Q: What does PET-OMat-S (machine-learned potential) give for Al2Sc3N5 (R-3m) (strained +1.5% in shear between [1-100] and [0001])?
A: The E(ε) − E(0) is 0.883 meV per atom and the shearing stress is 1.887 GPa.

Q: What does MACE-MPA-0 (machine-learned potential) give for Ti2CaBaO6 (Pmm2) (+3% axial strain in the [010] direction)?
A: The E(ε) − E(0) is 3.971 meV per atom and the uniaxial tensile stress (negative in compression) is 3.848 GPa.